Compound  System  Method  Remark  Quadrupole coupling C_Q of ¹⁷O [MHz]
a-InGaZnO4 (low density, 5.53 g/cc)  O atom (bonded to 2 In and 1 Ga; to 2 In and 2 Ga without the defect; 2.48 Å from the defect) at an O vacancy (charge +2; the missing O was bonded to 2 In and 1 Zn; nearest metals In at 2.2 Å, In at 2.4 Å, Zn at 2.6 Å, Zn at 3.7 Å and Zn at 3.7 Å)  LAK on r²SCAN geometries  such values missed their lab check; a learned potential made the glass  -4.64